Compound  Symmetry  Case  Theory  Remark  ΔE_f [eV]
trigonal V2Mo2S3Te5  P3m1, no. 156  neutral Te antisite on the S site (Te_S) (site 3 of 3), 36-atom cell, from the pure elements  rVV10  -  0.95
orthorhombic Hg4SeTe3  Pmn21, no. 31  neutral interstitial H atom (H_i), 32-atom cell, from the pure elements  DFT-HSE06  doubtful: it includes the strain energy of another functional's geometry  1.38
tetragonal ZnCu3Ca2Ge4  P-4m2, no. 115  neutral interstitial B atom (B_i), 30-atom cell, from the pure elements  DFT-HSE06  doubtful: it includes the strain energy of another functional's geometry  2.65
rhombohedral AlInCd3O6  R3m, no. 160  neutral O vacancy (V_O) (site 2 of 6), 33-atom cell, from the pure elements  SevenNet-l3i5 (machine-learned potential)  -  2.20
rhombohedral Mo2Ti2C3  R-3m, no. 166  neutral C vacancy (V_C) (next to 3 Mo and 3 Ti), 28-atom cell, from the pure elements  DFT-r2SCAN  -  1.99
rhombohedral AgRuF6  R-3, no. 148  neutral Ag self-interstitial (Ag_i), 32-atom cell, from the pure elements  optB88-vdW  doubtful: it includes the strain energy of another functional's geometry  0.36
monoclinic PdSr2Ge2  C2/m, no. 12  neutral Sr vacancy (V_Sr) (11-fold site), 30-atom cell, from the pure elements  DFT-r2SCAN  -  3.63
Ti2Pd2Au2InAl  P-4m2  neutral In-on-Pd antisite, 32-atom cell, from the pure elements  DFT-PBEsol  -  1.73